Computed values

At the r2SCAN+rVV10 level, Bi₂AuPdBa (P2₁/m, no. 11) shows an interband ε2 (0.5 eV) of 74, an interband ε2 (0.75 eV) of 38, an interband ε2 (1 eV) of 21, an interband ε2 (1.25 eV) of 15, an interband ε2 (1.5 eV) of 12 and an interband ε2 (2 eV) of 13.